{"formula": "amorphous In-Zn oxide (In:Zn = 1:3)", "case": "Zn atom (bonded to 3 O and 1 H; to 4 O without the defect; 1.68 Å from the defect) at an O vacancy holding one H (charge -1; as H on metal; the missing O was bonded to 1 In and 3 Zn; nearest metals In at 1.7 Å, Zn at 1.9 Å, Zn at 2.0 Å, Zn at 2.2 Å and Zn at 3.1 Å)", "xc": "LAK on r²SCAN geometries", "remark": "such values missed their lab check; a learned potential made the glass; it may ionize in a larger cell; metals trap two of the electrons, and in HSE06 such forms are almost never as stable as charge +1", "C_Q (e²qQ/h) of ⁶⁷Zn [MHz]": -19.1}